crystal, space group, system, theory, result
Mo2O7Zr, "P2_1/c, #14", -, r2SCAN+rVV10, crystal density 5.66 g/cm3; E_hull (compound itself excluded from the hull) 48 meV/atom; cohesive energy per atom 6.38 eV/atom; Fermi-level density of states 0.23 per eV per atom
AsIn2Sb, "P3m1, #156", start: HSE06, G0W0 from HSE06 with spin-orbit coupling, G0W0 class margin 0.28 eV; signed inversion gap at the G0W0 level (negative when bands are inverted) -0.53 eV; lasting inversion energy E_inv at the G_0W_0 level -0.28 eV
O5SnW, "Cmcm, #63", -, r2SCAN+rVV10, net magnetization 0.00 μB/atom
Ta3Mo3C, P4mm, no spin, r2SCAN, formation enthalpy -0.25 eV/atom
HfS5Zn3, "Pnma, #62", no spin, r2SCAN+rVV10, atomic volume 20.1 Å3/atom
As2O8Rb3Y, "P-3m1, #164", -, DD-RSH-CAM with spin-orbit coupling, "calculated DD-RSH-CAM direct–fundamental gap difference E_g,dir − E_g 0.11 eV"
BaCu3O5Sb, "P2/c, #13", -, r2SCAN, atomic volume 14.5 Å3/atom
Ca2CuIn, "C2/m, #12", -, r2SCAN, net magnetization 0.00 μB/atom